Simulation summary

Formula & Symmetry & Method & Remark & Cs$_2$NO$_8$I–K$_2$NO$_8$I mixing energy (I-4m2 endmembers as reference) [meV per atom] \\
\hline
CsKNO$_8$I & I-4m2 & PBEsol & doubtful: it includes the strain energy of another functional's geometry & -2.008 \\